First-principles data

According to DFT-r2SCAN, a (10-10) slab of hexagonal Hf6GaP2 [P-62m, No. 189] (6.2 Å thick film) has an average nearest-neighbour interatomic distance of 2.671 Å, a height difference between the highest and lowest nuclei in the film of 4.625 Å and a minimum interatomic distance of 2.632 Å.
According to DFT-r2SCAN, a (001) slab of B1 scandium arsenide (13.5 Å thick film) has an average nearest-neighbour interatomic distance of 2.700 Å, a height difference between the highest and lowest nuclei in the film of 11.12 Å and a minimum interatomic distance of 2.644 Å.
According to DFT-r2SCAN, the (10-10) surface of MgAgCl3 [P-31m] (17.0 Å film) has an average nearest-neighbour interatomic distance of 2.439 Å, a height difference between the highest and lowest nuclei in the film of 16.20 Å and a minimum interatomic distance of 2.316 Å.
According to DFT-HSE06, a (010) slab of monoclinic MgZn3SeTe3 [Cm, No. 8] (10.7 Å thick film) has an average nearest-neighbour interatomic distance of 2.552 Å, a height difference between the highest and lowest nuclei in the film of 9.209 Å and a minimum interatomic distance of 2.388 Å.
At the DFT-HSE06 level, a (010) slab of orthorhombic MgCd2SSe2 [Immm, No. 71] (11.0 Å thick film) shows an average nearest-neighbour interatomic distance of 2.678 Å, a height difference between the highest and lowest nuclei in the film of 8.600 Å and a minimum interatomic distance of 2.488 Å.
At the DFT-HSE06 level, a (010) slab of orthorhombic BeCdSe2 [Pmc2_1, No. 26] (7.0 Å thick film) shows an average nearest-neighbour interatomic distance of 2.349 Å, a height difference between the highest and lowest nuclei in the film of 4.777 Å and a minimum interatomic distance of 2.291 Å.
According to DFT-PBEsol, a (101) film of ZrTiAg (about 10 Å thick, with Zn for the outermost Ag) has an average nearest-neighbour interatomic distance of 2.765 Å, a thickness between the outermost atoms of 8.312 Å and a distance from a substituted site to the nearest host atom in the film of 2.680 Å.
At the DFT-r2SCAN level, the (11-20) surface of BaSrAu4 [P6/mmm] (9.5 Å film) shows an average nearest-neighbour interatomic distance of 2.945 Å, a height difference between the highest and lowest nuclei in the film of 7.139 Å and a minimum interatomic distance of 2.722 Å.
At the DFT-PBEsol level, a (10-10) slab of hexagonal GdPdIn [P-62m, No. 189] (13.1 Å thick film) shows an average nearest-neighbour interatomic distance of 2.821 Å, a height difference between the highest and lowest nuclei in the film of 11.49 Å and a minimum interatomic distance of 2.749 Å.
According to DFT-PBEsol, the (010) surface of YAsSe [Pnma] (5.8 Å film) has an average nearest-neighbour interatomic distance of 2.774 Å, a height difference between the highest and lowest nuclei in the film of 4.054 Å and a minimum interatomic distance of 2.709 Å.
According to DFT-HSE06, a (001) slab of tetragonal YAgSe2 [P-42_1m, No. 113] (8.6 Å thick film) has an average nearest-neighbour interatomic distance of 2.721 Å, a height difference between the highest and lowest nuclei in the film of 6.812 Å and a minimum interatomic distance of 2.698 Å.
According to DFT-r2SCAN, the (001) surface of AgAl [Fd-3m] (6.0 Å film) has an average nearest-neighbour interatomic distance of 2.819 Å, a height difference between the highest and lowest nuclei in the film of 4.065 Å and a minimum interatomic distance of 2.801 Å.
At the DFT-HSE06 level, a (100) slab of tetragonal RaPo3 [P4/mbm, No. 127] (4.1 Å thick film) shows an average nearest-neighbour interatomic distance of 3.311 Å, a height difference between the highest and lowest nuclei in the film of 2.977 Å and a minimum interatomic distance of 3.200 Å.
According to DFT-PBEsol, a (100) slab of orthorhombic CdHgTe2 [Pnma, No. 62] (11.6 Å thick film) has an average nearest-neighbour interatomic distance of 2.743 Å, a height difference between the highest and lowest nuclei in the film of 10.20 Å and a minimum interatomic distance of 2.703 Å.
At the DFT-HSE06 level, a (110) slab of β-cobalt pyroarsenate (9.9 Å thick film) shows an average nearest-neighbour interatomic distance of 1.742 Å, a height difference between the highest and lowest nuclei in the film of 9.521 Å and a minimum interatomic distance of 1.662 Å.
According to DFT-r2SCAN, a (100) slab of tetragonal AuCu2SiS4 [I-42m, No. 121] (5.4 Å thick film) has an average nearest-neighbour interatomic distance of 2.165 Å, a height difference between the highest and lowest nuclei in the film of 5.298 Å and a minimum interatomic distance of 2.074 Å.